Simulation summary

Si dangling bond (backed by two Si and one Ge) with added H near the interface of SiO2 on Si0.5Ge0.5(001) strained to Si, located in Si0.5Ge0.5, interface 2 at a distance of 0.8 Å
functional: DFT (r2SCAN)
remark: one site in one model; shallow levels aren't counted; a lower structure may be missing
sole stable charge state within the Si0.5Ge0.5 band gap: 0.00 e